PBEsol on rescaled r²SCAN geometries run on AlV2C (P63/mmc), bound B–vacancy pair, with the vacancy on the V site, (remark: not checked against measurements) finished: base-10 logarithm of the number of vacancies per host atom needed to bind half of the boron atoms at 100 °C = -29.4, base-10 logarithm of the number of vacancies per host atom needed to bind half of the boron atoms at 400 °C = -16.3, base-10 logarithm of the number of vacancies per host atom needed to bind half of the boron atoms at 800 °C = -10.2